DFT results

With CCSD(T)//PBE0-D3(BJ), we obtain for the gas-phase reaction Sn(OiPr)2 → SnH(OiPr) + Me2CO (remark: not checked against measurements) a molar enthalpy of reaction, Δ_rH_m, at 298 K of 142.7 kJ/mol. Calculations on a freestanding anatase (I41/amd) TiO2 (100) slab with 8 cation layers (2 by 1 cell, each surface having taken up 4 HCl for every 72 Å²) with one-shot HSE06 on r²SCAN+rVV10 orbitals and geometries (remark: not checked against measurements; sensitive to the arrangement of H; one-shot gaps come out too wide in this compound; the k-mesh can miss a band edge) yield a bulk-referenced electron affinity (average of the two surfaces) of 5.11 eV. Calculations on the reaction SiH3Cl → SiH3* + Cl* on amorphous Al2O3 with 7.2 OH/nm² (1.11 nm² periodic slab model) with optB88-vdW//r²SCAN+rVV10 (remark: r2SCAN+rVV10 missed its lab check on barriers; a lower path may exist; one patch of a glass that a learned potential made; the slab has a lower form) yield a transition-state energy referenced to the reactants at infinite separation of 0.21 eV. Calculations on bis(ethylbenzene)molybdenum adsorbed on a full inhibitor layer of trimethoxy(propyl)silane (bound by Si(nPr)(OMe)3 → SiC5H13O2* + CH2O* + ½ H2; 2.0 per nm²), less one molecule per cell, on bare W(110) surface (in-plane cell area 1.48 nm², pressure of the gas 10 Pa) with transition-state theory on r²SCAN+rVV10 (remark: not checked against measurements; the reference layer relaxed to a lower form; with estimated vibrations) yield a log10 θ_mol,eq (fractional, non-reactive) at 250 °C of 0.0.